Q: What does HISS+SOC give for a sheet of Li2SeI6 in R-3 (1 layer)?
A: The computed VBM–CBM gap is 2.5 eV.

Task: estimate the PBEsol result for Co_Fe (site 2 of 2) in Fe2TlSnO6 in R3, #146 (site fraction 1/8).
Answer: DOS within ~0.4 eV of EF 0.517 states/eV per atom, spin polarization near the Fermi level 10.86 %, total spin moment per cell 0.354 μB and maximum atom-resolved spin moment 3.572 μB

Q: What does PET-OMat-S (machine-learned potential) give for WB2(11-20) surface in R-3m, #166 (slab thickness = 9.0 Å)?
A: The surface energy γ is 3.0 J/m^2.

Task: estimate the r²SCAN result for Al2BP2As in P3m1, #156.
Answer: a 3.713 Å and unit-cell edge length c 9.229 Å

Task: estimate the AM05 result for K_Sr in Ba5Sr2Ca5 in C2/m, #12 (site fraction 1/6) (remark: doubtful: it includes the strain energy of another functional's geometry).
Answer: substitution energy 0.6 eV

Q: What does HSE03 give for Ti5Se4(110) surface in I4/m, #87 (slab thickness = 20.3 Å)?
A: The DOS within ~0.2 eV of EF is 0.536 states/eV per atom.

Q: What does v2-sregTM give for HfTi5C3N3 in P4mm, #99?
A: The DOS within ~0.4 eV of EF is 0.322 states/eV per atom.

Q: What does r²SCAN give for As_Se (next to 2 Mo and 1 Zr) in a sheet of ZrMoSe4 (site fraction 1/24) (remark: doubtful: the result may have an error that comes from the set-up or the analysis)?
A: The mean distance between the dopant and its 3 nearest neighbours is 2.505 Å.